| compound | space group | method | result |
|---|---|---|---|
| LaCeO$_{2}$Cl$_{2}$ | P4mm, #99 | r2SCAN+U | mean Bader atomic volume of lanthanum 18.9 Å^3; mean Bader atomic volume of cerium 18.5 Å^3; mean Bader atomic volume of oxygen 12.8 Å^3; mean Bader atomic volume of chlorine 26.7 Å^3 |
| SrGa$_{2}$(SeO$_{3}$)$_{4}$ | P$\bar{1}$, #2 | DFT-r2SCAN | mean Bader atomic volume of strontium 17.7 Å^3; mean Bader atomic volume of gallium 7.0 Å^3; mean Bader atomic volume of selenium 14.8 Å^3; mean Bader atomic volume of oxygen 14.3 Å^3 |